Simulation summary

monoclinic zirconia (P2_1/c), pair made of a Ca-for-Zr substitution and a N-for-O substitution (Ca_Zr–N_O), charge state +3, 3-fold coordinated O site, C1 symmetry by PBEsol at r2SCAN's lattice (remark: the structure may be metastable in r2SCAN) -> mean N–O distance (defect N to 2 O neighbours) 1.270 Å
surface dissociation step CH3N* + * → CH2N* + H* on Al/Ru-terminated RuAl(110) by optB88-vdW//rev-vdW-DF2 (remark: the same calculation in rev-vdW-DF2 missed its lab check) -> E_TS − E_IS, with the adsorbed reactant as initial state 0.40 eV
wurtzite aluminum nitride, Pd-for-Al substitution (Pd_Al), charge 0, spin 3/2, about C3v symmetry, nucleus: N with 4 Al at 1.88 to 1.90 Å, 4.8 Å from the atom with the most spin, mean of 6 alike by r2SCAN on HSE06 geometries -> ¹⁴N NQCC -0.12 MHz, ∫(ρ↑ − ρ↓) dV over the atom's Voronoi cell 0.017 electrons
Al8SbAs7 (F-43m), Br-for-Sb substitution (Br_Sb), ordered alloy, elemental reference states for all atomic chemical potentials by rev-vdW-DF2 with HSE06 band edges (remark: not checked against measurements) -> defect formation enthalpy with the Fermi energy at midgap 0.10 eV, defect charge state q (E_F at midgap) 2 e
TiN (titanium nitride) (Fm-3m), B step (close-packed, with a triangular microfacet) on the Ti-ended (111) surface, single-layer height, without reconstruction by r2SCAN+rVV10 on rescaled PBEsol geometries (remark: not checked against measurements; run without spin, though a magnetic state lies lower; the unreconstructed terrace may be unstable against steps; fitted to a few narrow terraces) -> inverse-square step repulsion constant A (A/w² contribution to the step energy per length at separation w) 1519 meV Å
Hf0.25Zr0.75O2:Mg (6.25 cat%) in the monoclinic P21/c phase with compensating V_O on 3.12% of sites, unstressed, disorder represented by a single Zr23Hf7Mg2O62 quasirandom cell by DFT (PBEsol) (remark: not checked against measurements) -> total energy relative to the ferroelectric orthorhombic phase (Pca21) -53.7 meV per formula unit
Ru (ruthenium) (Fm-3m), (311) surface plane, slab thickness 16.0 Å, 1×1 surface unit cell, geometry optimized, interplanar distance at the cut 1.14 Å, uppermost Ru atom by DFT (r2SCAN) (remark: r2SCAN probably overstates the clean faces' magnetism) -> outward relaxation relative to the bulk-terminated position -0.16 Å, displacement parallel to the surface from the ideal bulk site 0.02 Å, Bader charge -0.07 e, nearest-neighbor Ru-Ru distance 2.54 Å
amorphous In-Ga-Zn oxide (In:Ga:Zn = 2:1:1), In atom (bonded to 6 O at 2.11 to 2.23 Å), defect-free, quenched sample 8 by r2SCAN with semicore states (remark: such values missed their lab check, which had only other elements; a learned potential made the glass; the sign means little, as η is near 1) -> QCC C_Q for In-115 -156 MHz